Computed values

Formula  System  Method  Remark  Result
underdense amorphous InGaZnO<sub>4</sub> of density 5.24 g/cm³  Zn atom (with a share of the trapped electrons; neighbours O at 1.89 and 1.95 Å; nearest metal Zn at 2.56 Å; 1.77 Å from the defect) at an O vacancy holding one H (charge -1; as H on metal; the missing O was bonded to 1 In and 2 Zn; nearest metals In at 1.7 Å, Zn at 1.8 Å, Zn at 1.9 Å, Zn at 2.5 Å and Zn at 3.2 Å)  LAK ΔSCF on r²SCAN geometries  not checked against measurements; a learned potential made the glass; metals trap two of the electrons, and in HSE06 such forms are almost never as stable as charge +1; without the cell's charged background, about 0.2 eV higher per unit of positive charge  Zn 2p XPS binding energy shift vs. the mean over Zn atoms in the defect-free film 0.11 eV
Mo self-diffusion along the Σ3 (112)[1-10] symmetric tilt grain boundary in bcc Mo  -  r²SCAN  this method missed its lab check  molybdenum vacancy formation energy 2.70 eV; Mo self-interstitial formation energy 5.24 eV
the Al adatom on Al/Ti-terminated Cmmm Al2Ti(010)  ideal cut, lowest-energy termination, with the a axis shorter than b  RPBE  not checked against measurements; uses lower magnetic states in which it wasn't relaxed  300 °C effective formation energy referred to the bulk crystal at stoichiometry 0.87 eV
gas-phase reaction between NbBr<sub>5</sub> and CH<sub>3</sub> yielding NbBr<sub>4</sub> and CH<sub>3</sub>Br by abstraction  -  r²SCAN-D4//ωB97X-D3(BJ)  the same calculation in ωB97M-V missed its lab check on transition metals' reaction enthalpies  enthalpy change of the reaction at 298 K -49.3 kJ/mol
unsupported w-AlN(0001) film (P6_3mc, 6 cation layers)  2×2 cell (33 Å²), adsorbed ion pairs at 2 per cell, F⁻ on the positive face, H⁺ on the negative face  one-shot HSE06 on r²SCAN+rVV10 orbitals and geometries  not checked against measurements; sensitive to the arrangement of H; the k-mesh can miss a band edge  IE (positive polar face) 6.14 eV; ionisation energy at the polarisation's negative face 5.64 eV; electron affinity of the positive polar surface 4.29 eV; E<sub>ea</sub> (negatively polarised face) 3.78 eV; calculated E<sub>gap</sub> (counting any surface states) 1.86 eV
amorphous SiO<sub>2</sub> with 4.1 OH/nm²  band of the symmetric Si-Cl stretch of Cl bonded to Si (mixed with the motion of the slab's own bonds; skeletal bend at Si bonded to three Cl and O; one mode per cell) at the reacting site before the step O-H* + O-SiCl3* → (O)2SiCl2* + HCl (earlier: SiCl4 binds at O-H and loses Cl as HCl), computational cell 1.5 nm² in area  GGA-PBEsol  not checked against measurements; one small patch, and a learned potential made the glass; less sure, as it couples to atoms that were held  infrared band strength per cell for out-of-plane polarisation 13 km/mol
CH<sub>3</sub>C(CH)NCHCHNC(CH<sub>3</sub>)CH<sub>3</sub> on Al/Ni-terminated NiAl(110)  -  rev-vdW-DF2  this method missed its lab check  E<sub>f</sub> [CH<sub>4</sub>(g)/NH<sub>3</sub>(g)/H<sub>2</sub>(g) reference] 8.10 eV
rearranged form of amorphous Al2O3 with OH, after replacing 5.4 OH per nm² by F  removal of one surface atom as AlF3(g), 1.11 nm² cell  HSE06//r²SCAN+rVV10  not checked against measurements; a rebuilt layer, which a real surface needn't reach; an upper bound; one patch of a glass that a learned potential made  removal energy at the easiest site found, with any ligands taken from the surface 3.19 eV
otherwise H-covered Si(001)-2×1, with one C atom just under the site  reaction SiH2Cl2(g) → SiH2Cl* + Cl* (dissociative adsorption) at the two atoms of one dimer (bare Si and bare Si), 2.36 nm² cell  r²SCAN+rVV10  -  change in activation energy on including ZPE, with the adsorbed state as the initial state -0.01 eV; ZPE correction to the transition state energy, referenced to the separated reactants 0.00 eV; zero-point correction to E<sub>ads</sub> before reaction 0.01 eV; ZPE(product) − ZPE(separated reactants) 0.02 eV
the aqueous equilibrium C2H7O7P2⁻ ⇌ C2H6O7P2²⁻ + H⁺  ligand, in any protonation state: 1-hydroxyethane-1,1-diphosphonate  ωB97M-V/SMD//B3LYP-D4 with 12 explicit outer waters  the method's mean absolute error on like measurements is 1.1 log units  pKa value at 25 °C 0.5; Δ<sub>r</sub>G° at 25 °C 2.8 kJ/mol
Ru(0001), with a quarter layer of O in hcp hollows (2×2)  reaction SiMe3(NMe2) → SiMe3* + NMe2* (SiMe3(NMe2) = (dimethylamino)trimethylsilane), 1.01 nm² cell  r²SCAN+rVV10  -  q<sub>B</sub>(reacting Ru, TS) from Bader charge analysis 0.36 e; q<sub>B</sub>(reacting Si, TS) from Bader charge analysis 2.99 e; q<sub>B</sub>(reacting N, TS) from Bader charge analysis -1.10 e
bare Rh(111)  reaction CoCp(CO)2 → Co(C5H5)(CO)* + CO* (dissociative adsorption), 0.99 nm² cell  rev-vdW-DF2//r²SCAN+rVV10  not checked against measurements; its electronic state is in doubt; r2SCAN+rVV10's magnetism here may be an artefact  adsorption energy before reaction (negative if bound) -2.82 eV; reaction energy from separated reactants to product -3.44 eV; energy change from the separated reactants to the product, at the best site located -3.50 eV